rhombohedral bismuth ferrite [R3c] by r2SCAN+U+rVV10 => shear modulus of elasticity 50 GPa, modulus of elasticity 132 GPa
monoclinic Hg2Ge2AsP3 [C2] by DFT (r2SCAN) => shear modulus of elasticity 38 GPa, modulus of elasticity 96 GPa
orthorhombic SrCd2Cl6 [Pbcn] by r2SCAN+rVV10 => shear modulus of elasticity 14 GPa, modulus of elasticity 38 GPa
rhombohedral Sc6S5 [R-3m] by DFT (r2SCAN) => shear modulus of elasticity 54 GPa, modulus of elasticity 136 GPa
monoclinic Al2Se2S [Cc] by r2SCAN+rVV10 => shear modulus of elasticity 25 GPa, modulus of elasticity 61 GPa
monoclinic Ti6C3O2 [C2/m] by DFT (r2SCAN) => shear modulus of elasticity 137 GPa, modulus of elasticity 337 GPa
monoclinic Li24Nb7WO32 [Cm] by DFT (r2SCAN) => shear modulus of elasticity 63 GPa, modulus of elasticity 157 GPa
rhombohedral Pd3Te8 [R-3] by r2SCAN+rVV10 => shear modulus of elasticity 31 GPa, modulus of elasticity 81 GPa
tetragonal Eu4In2N [I41/amd] by DFT (r2SCAN) => shear modulus of elasticity 29 GPa, modulus of elasticity 70 GPa
trigonal TbFe2Al [P-3m1] by DFT (r2SCAN) => shear modulus of elasticity 51 GPa, modulus of elasticity 129 GPa
triclinic ScTi9N9 [P-1] by DFT (r2SCAN) => shear modulus of elasticity 171 GPa, modulus of elasticity 420 GPa
Ga2Ti2O7 [P21/c] by DFT (r2SCAN) => shear modulus of elasticity 30 GPa, modulus of elasticity 80 GPa